Calculated properties

Compound & Case & Method & Remark & Rise in G at 25 °C evaluated between the same two points as the ωB97M-V barrier [kJ mol⁻¹] \\
\hline
aqueous cleavage of the Ti-N bond of Ti(OOH)(OH)2-NHTi(OH)3 (a cluster model of titanium nitride in peroxide) by HF with H3O⁺ & pathway with the new ligand coordinating to the metal first, 3 additional explicit waters, preformed etchant complex at 1 mol/L & B3LYP-D4/C-PCM & this method missed its lab check; rough, as its top isn't a saddle; the metal has fewer neighbors than in many solids, so may react far more easily than its film; the metal may hold too few waters; ωB97M-V's barriers on metals are below measured ones; forms with a further bridge, which can be much lower, were left out & 12.9 \\
reaction Si(GeH$_3$)(OH)$_2$-GeH$_3$ + HF + CH3COOH (aq, Si-Ge cleavage, SiGe cluster model) & associative route in 1 M pre-associated etchant with 3 extra explicit solvent waters & B3LYP-D4/C-PCM & this method missed its lab check; ωB97M-V's barriers for Ge and SiGe are far above those from measured etch rates & 64.1 \\
reaction of H$_3$O⁺(aq) with the SiO$_2$ model cluster Si(OH)$_3$-OSi(OH)$_3$ that hydrolyzes the Si–O bond & 4 added explicit waters, c(etchant) = 1 mol/L, along the associative path & B3LYP-D4/C-PCM & this method missed its lab check; probably too high, as the hydronium must stay beside the bond & 81.8 \\
aqueous cleavage of the B-O bond of B(OH)2-OPO(OH)2 (a cluster model of borophosphosilicate glass) by HF & 3 added explicit waters, c(etchant) = 1 mol/L, along the associative path & B3LYP-D4/C-PCM & this method missed its lab check & 36.7 \\
aqueous-phase reaction of HF with SiF$_3$-SiH$_3$ (Si cluster model) that breaks the Si-Si bond & 3 added explicit waters, c(etchant) = 1 mol/L, along the associative path & B3LYP-D4/C-PCM & this method missed its lab check; a lower path may exist & 130.5 \\
Si-Ge bond oxidation in an aqueous medium with HO$_2$⁻ as the oxidant (SiGe represented by a SiH(GeH$_3$)(SiH$_3$)-GeH$_3$ cluster) & reactants plus 3 explicit H2O, etchant conc. 1 M, multistep oxidative route & B3LYP-D4/C-PCM & this method missed its lab check; ωB97M-V's barriers for Ge and SiGe are far above those from measured etch rates & 59.7 \\
Si-C bond oxidation by H$_2$O$_2$(aq) (low-k organosilicate, cluster model Si(OH)$_3$-CH$_3$) & reactants plus 3 explicit H2O, etchant conc. 1 M, multistep oxidative route & B3LYP-D4/C-PCM & this method missed its lab check & 158.1 \\
the aqueous cleavage of the Zn-O bond of Zn(OH)(H2O)2-OGa(OH)2(H2O) (a cluster model of an oxide of In, Ga, Zn or Sn, such as IGZO or ITO) by H2O2 (keeping its O-O bond) & 3 further explicit waters, etchant at 1 mol/L, a path on which the metal first binds the new group & B3LYP-D4/C-PCM & this method missed its lab check; the metal has fewer neighbors than in many solids, so may react far more easily than its film; the metal may hold too few waters; ωB97M-V's barriers on metals are below measured ones; forms with a further bridge, which can be much lower, were left out & 13.7 \\
aqueous cleavage of the Si-O bond of Si(OH)-O at a corner of the cage Si4O6, whose other corners bear H (a cluster model of SiO2) by HF2⁻ & 3 added explicit waters, c(etchant) = 1 mol/L, along the associative path & B3LYP-D4/C-PCM & this method missed its lab check & 31.8 \\
Si-Si bond cleavage in SiH(SiH$_3$)$_2$-SiH$_3$ (a cluster model of silicon) by NH$_2$O⁻ in aqueous solution & 3 added explicit waters, c(etchant) = 1 mol/L, along the associative path & B3LYP-D4/C-PCM & this method missed its lab check & 87.7 \\
H$_2$SO$_4$-mediated hydrolytic B-O cleavage of B(OH)$_2$-OSi(OH)$_3$ (a cluster representing borosilicate glass) in water & associative route in 1 M pre-associated etchant with 3 extra explicit solvent waters & B3LYP-D4/C-PCM & this method missed its lab check & 41.9 \\
neutral aqueous hydrolysis of Si(OSiH$_3$)(OH)$_2$–OSiH$_3$ (a cluster mimicking SiO$_2$) at the Si–O bond & model with 3 extra explicit waters, reacting associatively in pure water & B3LYP-D4/C-PCM & this method missed its lab check & 93.7 \\
H$_2$SO$_4$ attack on a Zr(OH)$_3$-OZr(OH)$_3$ cluster representing ZrO$_2$ with Zr–O bond rupture in aqueous medium & pathway with the new ligand coordinating to the metal first, 3 additional explicit waters, preformed etchant complex at 1 mol/L & B3LYP-D4/C-PCM & this method missed its lab check; the metal has fewer neighbors than in many solids, so may react far more easily than its film; the metal may hold too few waters; ωB97M-V's barriers on metals are below measured ones; forms with a further bridge, which can be much lower, were left out & 49.8 \\
Si–N bond scission by aqueous HF/H$_3$PO$_4$ in the SiN_x model cluster Si(NHSiH$_3$)$_2$F-NHSiH$_3$ & associative route in 1 M pre-associated etchant with 3 extra explicit solvent waters & B3LYP-D4/C-PCM & this method missed its lab check; ωB97M-V's Si-N barriers are far below those from measured etch rates & 65.6 \\
reaction of Si(OH)$_3$-N(SiH$_3$)$_2$ (Si3N4 cluster model) with two HF in water to break the Si–N bond & associative route in 1 M pre-associated etchant with 3 extra explicit solvent waters & B3LYP-D4/C-PCM & this method missed its lab check; ωB97M-V's Si-N barriers are far below those from measured etch rates & 65.3 \\
Si-Si oxidation by HO$_2$⁻(aq) at SiF$_2$-Si (edge of H-passivated Si10 cage, Si(100) cluster model) & reactants plus 3 explicit H2O, etchant conc. 1 M, multistep oxidative route & B3LYP-D4/C-PCM & this method missed its lab check; rough, as its top isn't a saddle & 34.0 \\
aqueous cleavage of the Si-N bond of Si(NHSiH3)2F-NHSiH3 (a cluster model of silicon nitride) by H2O2 (keeping its O-O bond) & 3 added explicit waters, c(etchant) = 1 mol/L, along the associative path & B3LYP-D4/C-PCM & this method missed its lab check; ωB97M-V's Si-N barriers are far below those from measured etch rates & 74.6 \\
the aqueous cleavage of the Ge-Si bond of Ge(SiH3)(OH)2-SiH3 (a cluster model of SiGe) by acid hydrolysis with H3O⁺ & 3 further explicit waters, etchant at 1 mol/L, direct path with no adduct & B3LYP-D4/C-PCM & this method missed its lab check; probably too high, as the hydronium must stay beside the bond; ωB97M-V's barriers for Ge and SiGe are far above those from measured etch rates & 199.6 \\
aqueous Si-Sn scission with OH⁻ as the etching species (Si(OH)$_3$-SnH$_3$ cluster for SiGeSn) & 3 added explicit waters, c(etchant) = 1 mol/L, along the associative path & B3LYP-D4/C-PCM & this method missed its lab check & 63.5 \\
aqueous cleavage of the Ga-O bond of Ga(OH)2(H2O)-OZn(OH)(H2O)2 (a cluster model of an oxide of In, Ga, Zn or Sn, such as IGZO or ITO) by HF with H3O⁺ & pathway with the new ligand coordinating to the metal first, 3 additional explicit waters, preformed etchant complex at 1 mol/L & B3LYP-D4/C-PCM & this method missed its lab check; the metal has fewer neighbors than in many solids, so may react far more easily than its film; the metal may hold too few waters; ωB97M-V's barriers on metals are below measured ones; forms with a further bridge, which can be much lower, were left out & 63.3 \\
the aqueous oxidation of the Si-Si bond of Si(SiH3)F2-SiH3 (a cluster model of silicon) by H2O2 with NH3 & 3 further explicit waters, etchant at 1 mol/L, its parts already together, multistep oxidation & B3LYP-D4/C-PCM & this method missed its lab check & 20.8 \\
OH⁻ attack on cluster-modeled low-k organosilicate (Si(CH$_3$)$_3$-CH$_3$) in water with Si-C bond rupture & extra explicit H2O: 3, etchant: 1 mol/L, pathway: direct, no adduct & B3LYP-D4/C-PCM & this method missed its lab check; B3LYP-D4 and ωB97M-V disagree, so the saddle may be misplaced & 204.9 \\
aqueous-phase Si–N bond cleavage by H2O, aided by ethylenediamine, in the SiN_x model cluster Si(NH$_2$)$_2$F-NHSiH$_3$ & 3 added explicit waters, c(etchant) = 1 mol/L, along the associative path & B3LYP-D4/C-PCM & this method missed its lab check; probably overstates the barrier, as another protonated group would leave first; ωB97M-V's Si-N barriers are far below those from measured etch rates & 52.7 \\
the aqueous cleavage of the Ge-O bond of Ge(OH)3-OGeH3 (a cluster model of GeO2) by acid hydrolysis with H3O⁺ & 3 further explicit waters, etchant at 1 mol/L, associative path & B3LYP-D4/C-PCM & this method missed its lab check; probably too high, as the hydronium must stay beside the bond & 55.6 \\
the aqueous cleavage of the Si-C bond of Si(OH)3-CH=CH2 (a cluster model of a low-k film, as made or after a plasma) by HF & 3 further explicit waters, etchant at 1 mol/L, associative path & B3LYP-D4/C-PCM & this method missed its lab check & 149.4 \\
splitting of the germanium–hydrogen bond of Ge(GeH$_3$)$_2$(SiH$_3$)–H (a cluster mimicking SiGe) by solvent water & extra explicit H2O: 3, medium: pure water, mechanism: direct with no adduct & B3LYP-D4/C-PCM & this method missed its lab check; ωB97M-V's barriers for Ge and SiGe are far above those from measured etch rates & 197.0 \\
silicon–carbon bond cleavage by HF under aqueous conditions for SiC or SiCO modeled as the cluster Si(CH$_2$SiH$_3$)(OH)$_2$-CH$_2$SiH$_3$ & explicit solvation by 3 extra waters, 1 molar etchant, dissociative channel & B3LYP-D4/C-PCM & this method missed its lab check & 151.5 \\
aqueous Sn-O scission with HF$_2$⁻ as the etching species (Sn(OH)$_3$-OSn(OH)$_3$ cluster for SnO$_2$) & no further explicit waters, etchant at 1 mol/L, a path on which the metal first binds the new group & B3LYP-D4/C-PCM & this method missed its lab check; the metal has fewer neighbors than in many solids, so may react far more easily than its film; the metal may hold too few waters; with so few waters the separated reactants lie too high, so the etchant seems too reactive; ωB97M-V's barriers on metals are below measured ones; forms with a further bridge, which can be much lower, were left out & 90.4 \\
breaking of the Sn–O bond in the SnO$_2$ model compound Sn(OH)$_3$-OSn(OH)$_3$ by ethanoic acid under aqueous conditions & 3 additional explicit water molecules, 1 M etchant, pathway in which the metal first binds the incoming group & B3LYP-D4/C-PCM & this method missed its lab check; the metal has fewer neighbors than in many solids, so may react far more easily than its film; the metal may hold too few waters; ωB97M-V's barriers on metals are below measured ones; forms with a further bridge, which can be much lower, were left out & 62.9 \\
breaking of the Si–O bond by aqueous H$_3$PO$_4$ in a Si(OSiH$_3$)$_2$(NH$_2$)-OSiH$_3$ cluster representing silicon oxynitride & 3 added explicit waters, c(etchant) = 1 mol/L, along the associative path & B3LYP-D4/C-PCM & this method missed its lab check; probably overstates the barrier, as another protonated group would leave first & 58.8 \\
splitting of Si(OSiH$_3$)(OH)$_2$-OSiH$_3$ (model cluster for SiO$_2$) at its Si–O bond by the HF$_2$⁻ anion together with the NH$_4$⁺ cation in aqueous medium & associative route in 1 M pre-associated etchant with 3 extra explicit solvent waters & B3LYP-D4/C-PCM & this method missed its lab check & 58.7 \\
HO$_2$⁻ oxidation of the silicon–hydrogen bond of SiH$_3$-H in aqueous medium & reactants plus 3 explicit H2O, etchant conc. 1 M, multistep oxidative route & B3LYP-D4/C-PCM & this method missed its lab check & 80.7 \\